Calculated properties

Q: What does PBE give for FeSrCO<sub>2</sub> in P4/mmm, #123?
A: The electronic density of states near the Fermi level (within about 0.2 eV) is 0.361 states/eV per atom, the spin polarization around the Fermi energy is -1.67 % and the highest spin moment of any atom is 2.040 μ_B.

Task: estimate the optB88-vdW result for ordered Ba<sub>0.5</sub>Ca<sub>0.5</sub>Si<sub>2</sub> in P2/m, #10.
Answer: electronic density of states near the Fermi level (within about 0.2 eV) 0.178 states/eV per atom